GeSi5 [P3m1] by HSE06@PBE -> theoretical VBM–CBM gap 1.11 eV
HfZrSn2S4Se4 [C2/m] by DFT-PBE -> theoretical VBM–CBM gap 0.00 eV
boron phosphide [P6_3/mmc], 2D sheet, layer count 5 by rev-vdW-DF2 (remark: doubtful: the gap is so narrow that the bands may be crossed or inverted) -> theoretical VBM–CBM gap 0.04 eV [measured: bulk BP (F-43m): band gap = 2.0 eV (298 K)]
Ga2SeS [P-6m2] by PBE+D3(BJ) -> theoretical VBM–CBM gap 1.00 eV
PdNb2O3S3 [Cm], 2D sheet, layer count 2 by DFT (LDA) -> theoretical VBM–CBM gap 0.00 eV
Ge2N2O [Cmc21], (010) surface, 8.7 Å film by DFT-PBE -> theoretical VBM–CBM gap 1.86 eV
HfSSe [C2/m], sheet, 3 layers by HSE06@PBE -> theoretical VBM–CBM gap 1.26 eV
Sn3Ge(11-20) surface [P3m1], d_slab = 4.5 Å, hydrogen termination by DFT-PBE -> theoretical VBM–CBM gap 2.15 eV